First-principles data

| crystal | space group | case | theory | result |
|---|---|---|---|---|
| orthorhombic Sr₂AlSi₃ | No. 44 | - | DFT-r2SCAN | shear modulus 40 GPa; Young's modulus 96 GPa |
| monoclinic CsAgTe₃ | No. 15 | - | r2SCAN+rVV10 | formation energy -0.47 eV/atom |
| tetragonal MgBeSi₂As₄ | No. 82 | - | r2SCANh | formation energy -0.33 eV/atom |
| spinel ZnRh₂O₄ | - | temperature: 300, mass of: Zn, mass: 112.4 | Boltzmann equation in r2SCAN, with Zn's mass set to 112.4 | share of the lattice thermal conductivity that is tunnelling between modes at 300 K by the Boltzmann equation in r2SCAN, with one element's mass changed 1.11 %; share of the heat-carrying phonons' scattering that is by four-phonon collisions at 300 K by the Boltzmann equation in r2SCAN, with one element's mass changed 4.5 %; free path beyond which half of the heat is carried at 300 K by the Boltzmann equation in r2SCAN, with one element's mass changed 165.4 nm; lattice thermal conductivity along a at 300 K by the Boltzmann equation in r2SCAN, with one element's mass changed 34.97 W/(m K); lattice thermal conductivity along b at 300 K by the Boltzmann equation in r2SCAN, with one element's mass changed 34.97 W/(m K); lattice thermal conductivity along c at 300 K by the Boltzmann equation in r2SCAN, with one element's mass changed 34.97 W/(m K) |